Computed values

According to r²SCAN+U shifted to the HSE06 gap, Tl3MoF7 (space group Cm) has a refractive index at 589 nm (at 16° from a) of 1.88, a refractive index at 589 nm (at 22° from c) of 1.91 and a refractive index at 589 nm (along b) of 1.92.

According to r²SCAN, Na2HoYS4 (space group P2/m) has an electron mass (at 5° from the normal to the ab plane) of 0.76 m_e and an electron mass (across that direction) of 0.52 m_e.